First-principles data

The recoil ejection of S from the surface of (110)-oriented copper with 11.2 × 10¹⁴ sulfur atoms/cm² added to its bare surface (kick along the outward normal to the S atom, which has 4 S-Cu bonds to the surface and is outermost, 0.72 nm² cell at 0 K, one trajectory after a recoil of 6.542 eV) was studied in r²SCAN molecular dynamics, where its E⊥(S) at t = 104.25 fs equals 0.65 eV.

Within PBEsol (partly with r²SCAN force constants) + T-matrix and Boltzmann transport, vanadium on the indium site in w-indium(III) nitride (charge +2, no free-carrier scattering, 1e20 defects/cm³, averaged over directions) (remark: the same calculation in r2SCAN missed its lab check on dopants that give free carriers; the defect's scattering is probably a little low; the change in the bonds probably reaches beyond the atoms calculated; from a small supercell, whose images affect the defect strongly; the host's gap nearly or wholly closes in this functional) is found to have a 200 K lattice thermal conductivity of 81.6 W m-1 K-1, a 400 K lattice thermal conductivity of 42.9 W m-1 K-1 and a 600 K lattice thermal conductivity of 29.6 W m-1 K-1.